Computed values

formula, space group, case, method, work function [eV], expt.
Ca5Ge3, I4/mcm, "(101) surface, ending in Ca over Ca and Ge", r²SCAN, 2.62, -
Pd4B, C2/c, "(010) surface, ending in 2 Pd over B", r²SCAN, 4.44, -
BaZn₂Sn₂, "P4/nmm, #129", "(001) face, outermost layer Ba, subsurface Sn", r²SCAN, 2.03, -
Pt₅P₂, "C2/c, #15", "(110) face, outermost layer Pt, subsurface Pt and P", r²SCAN, 5.16, -
Mn₄GaAlC₂, "P-6m2, #187", "(10-11) face, outermost layer Mn, subsurface C", r²SCAN, 4.23, -
B2 ScPt, "Pm-3m, #221", "(111) face, outermost layer Sc, subsurface Pt", r²SCAN, 2.66, -
HoPt2, Fd-3m, "(111) surface, ending in half a plane of Pt over Ho", r²SCAN, 3.56, -
pyrite platinum dinitride, -, "(100) face, outermost layer N, subsurface Pt", r²SCAN, 4.77, -
ZrCo₄Zn, "F-43m, #216", "(100) face, outermost layer half a layer of Zn, subsurface 2 Co", r²SCAN, 4.49, -
CoNi₃Si₄, "P2₁/m, #11", "(100) face, outermost layer Si, subsurface 2 Ni", r²SCAN, 4.94, -
CaHgPb, "P6₃/mmc, #194", "(0001) face, outermost layer HgPb, subsurface Ca", r²SCAN, 4.37, -
Ni3PtSi4, Pm, "(011) surface, ending in Si over Si and NiPt", r²SCAN, 4.81, -
Sc₃Mg₂, "P4/mmm, #123", "(100) face, outermost layer 3 Mg (out of ScMg₄), subsurface 5 Sc", r²SCAN, 3.41, -
Fe₂AlGe, "P4/mmm, #123", "(100) face, outermost layer FeAl, subsurface FeGe", r²SCAN, 4.49, -
Heusler Pd₂HfIn, -, "(111) face, outermost layer half a layer of In, subsurface Pd", r²SCAN, 4.60, -
strontium triarsenide, "C2/m, #12", "(001) face, outermost layer Sr, subsurface As", r2SCAN+rVV10, 2.67, -
MnCo4Ge6, I-42m, "(101) surface, ending in half a plane of MnGe over Ge", r²SCAN, 4.36, -
hexagonal vanadium disilicide, -, "(10-10) face, outermost layer half a layer of V, subsurface 2 Si", r²SCAN, 3.96, VSi2 (P6222): work function 3.2 eV (298 K)
Pt₃Al, "I4/mcm, #140", "(001) face, outermost layer half a layer of Pt, subsurface PtAl", r²SCAN, 4.95, -
Na₁₄LiBa₁₄N₆, "Fm-3m, #225", "(110) face, outermost layer half a layer of Na, subsurface 2 Ba, half a layer of Na, 2 Ba, half a layer of Na and 2 N", r²SCAN, 2.34, -
Heusler Co2TiSn, Fm-3m, "(111) surface, ending in Ti over Co", r²SCAN, 3.12, -
Ba₂Cu₂IrO₆, "R-3m, #166", "(0001) face, outermost layer Ba, subsurface CuO₃", r²SCAN, 2.52, -
Ti3Rh5, Pbam, "(010) surface, ending in TiRh over Rh", r²SCAN, 3.80, -
Y₂MoCrSi₂C, "Cm, #8", "(100) face, outermost layer Si, subsurface Mo", r²SCAN, 4.27, -